PbO, two-dimensional structure, +1% uniaxial strain along the shortest lattice vector by PBE+D3(BJ) -> ionization potential 4.77 eV
trigonal Cd4Hg2SSe5 in P3m1, (11-20)-plane biaxial strain: +1.6% by PBE -> unit-cell edge length a 4.396 Å, c 21.74 Å, mass per unit volume 5.929 g/cm^3, avg. NN distance rNN 2.673 Å, minimum distance from Cd to its nearest neighbors 2.625 Å, distance from Cd to its farthest first-shell neighbor 2.713 Å
rhombohedral InGa2AlS6 in R3 by HSE06@PBE -> calculated band gap 2.14 eV
hexagonal TiGe in P6_3/mmc by PBE -> volume 21.7 A^3/atom
BiSb3S6 in Cm by PBE+D3(BJ) -> average S-site bond length (first coordination sphere) 2.790 Å
hexagonal InAl3 in P6_3/mmc by PBE -> heat of formation 0.16 eV atom⁻¹
monoclinic Ga3AlO6 in Cm by PBEsol -> minimum distance from Ga to its nearest neighbors 1.826 Å, distance from Ga to its farthest first-shell neighbor 2.091 Å
monoclinic CoPdSi2 in P2_1 by PBEsol -> density of states within about 0.2 eV of the Fermi energy 0.428 states/eV per atom
rhombohedral AuCu3O2 in R-3m by GW (G₀W₀@PBE) -> calculated band gap 0.85 eV
rhombohedral MgZnSn2O6 in R3 by rigid-ion Morse (force field) -> Voigt–Reuss–Hill shear modulus 64.36 GPa, aggregate Young's modulus Y (VRH) 168.8 GPa, second-order elastic constant C11 288.2 GPa, second-order elastic constant C12 115.1 GPa, second-order elastic constant C13 81.45 GPa, second-order elastic constant C33 228.0 GPa
rhombohedral Ti4Hf2C5 in R-3m by PBEsol -> volume 12.3 A^3/atom
tetragonal LaRu2As2 in I4/mmm, same cell size and shape as LaRu2Si2 by PBE -> density of states within about 0.2 eV of the Fermi energy 0.465 states/eV per atom, intraband plasma frequency ωp (isotropic average) 3.707 eV, in-plane Drude plasma frequency 2.934 eV, Drude plasma energy ħω_p along the c axis 4.901 eV, ρ0λ averaged over transport directions 16.28 10⁻¹⁶ Ω m², basal-plane ρλ 22.78 10⁻¹⁶ Ω m²